Task: estimate the PET-OMat-S (machine-learned potential) result for potassium gadolinium iridium selenide (KGdIr<sub>2</sub>Se<sub>6</sub>) (No. 123) (ε<sub>biax</sub> = -1.2% in the (001) plane).
Answer: average of the two in-plane principal stresses (tension taken as positive) -1.392 GPa

Q: What does rev-vdW-DF2 give for SiTe3O (Cm)?
A: The electronic density of states near the Fermi level (within about 0.2 eV) is 0.316 states/eV per atom.